[PBEsol] orthorhombic Co₉CuPd₂ (space group Immm, no. 71): ΔH_f = 0.10 eV atom⁻¹
[PBEsol+D3] tetragonal Ba₂NaOSb (space group P4/mmm, no. 123) (remark: doubtful: it includes the strain energy of another functional's geometry): ΔH_f = -1.70 eV atom⁻¹
[PBEsol] Pt4GeSi (space group P4mm): ΔH_f = -0.46 eV atom⁻¹
[LDA] Cu3Co4Ge2 (space group P-3m1) (remark: doubtful: it includes the strain energy of another functional's geometry): ΔH_f = -0.06 eV atom⁻¹
[LDA] orthorhombic Cl₂OOs (space group Immm, no. 71) (remark: doubtful: it includes the strain energy of another functional's geometry): ΔH_f = -0.95 eV atom⁻¹
[PBEsol] NaBaAgSnSe4 (space group I-4): ΔH_f = -0.91 eV atom⁻¹
[MS-PBEl] tetragonal AgCOsY₂ (space group P4/mmm, no. 123): ΔH_f = -0.38 eV atom⁻¹
[HSE06] AuCd-type IrMo (remark: doubtful: it includes the strain energy of another functional's geometry): ΔH_f = -0.35 eV atom⁻¹
[HSE06] tetragonal Ba₂NSbZn (space group P4/mmm, no. 123): ΔH_f = -0.26 eV atom⁻¹
[HSE06] tetragonal B₂Mo₂Zr (space group I4/mmm, no. 139) (remark: doubtful: it includes the strain energy of another functional's geometry): ΔH_f = -0.48 eV atom⁻¹
[HSE06] trigonal In₃NPSb (space group P3m1, no. 156) (remark: doubtful: it includes the strain energy of another functional's geometry): ΔH_f = 0.13 eV atom⁻¹
[r2SCAN+D3(BJ)] tetragonal Hf₃O₈Si (space group I-42m, no. 121) (remark: doubtful: it includes the strain energy of another functional's geometry): ΔH_f = -3.61 eV atom⁻¹
[LDA] cubic O₆PbSr₂Ti (space group Fm-3m, no. 225) (remark: doubtful: it includes the strain energy of another functional's geometry): ΔH_f = -2.77 eV atom⁻¹
[PBEsol] ZrTi2Ag (space group P4/mmm): ΔH_f = 0.01 eV atom⁻¹
[BEEF-vdW] monoclinic AsBi₂PTi₄ (space group P2/m, no. 10): ΔH_f = -0.53 eV atom⁻¹
[PET-OMat-S (machine-learned potential)] Sc4PtAg3 (space group P4/mmm): ΔH_f = -0.53 eV atom⁻¹
[r2SCAN] TiVGe (space group I4/mmm): ΔH_f = -0.64 eV atom⁻¹
[r2SCAN] rhombohedral LaAlO3 (space group R-3c): ΔH_f = -3.62 eV atom⁻¹ [experiment: formation enthalpy -3588 kJ/mol for La2Al2O6 (298 K)]
[PBEsol] tetragonal Al₂Se₂Te (space group I4₁md, no. 109): ΔH_f = -0.69 eV atom⁻¹
[PBEsol] tetragonal IrNb₃Pd₂ (space group P4/mmm, no. 123): ΔH_f = -0.42 eV atom⁻¹
[optB88-vdW] ScTlSe2 (space group P63/mmc) (remark: doubtful: it includes the strain energy of another functional's geometry): ΔH_f = -1.41 eV atom⁻¹
[PBEsol] trigonal Cu₂LaMgP₂ (space group P-3m1, no. 164): ΔH_f = -0.76 eV atom⁻¹
[optPBE-vdW] monoclinic BiS₄Sb₃SeTe (space group Cm, no. 8): ΔH_f = -0.35 eV atom⁻¹
[SOGGA] K3Na3Sb2AsH3 (space group R3) (remark: doubtful: it includes the strain energy of another functional's geometry): ΔH_f = -0.24 eV atom⁻¹